At the r2SCAN+rVV10 level, TiRuFeGe in F-43m shows a theoretical minimum direct band gap of 0.445 eV.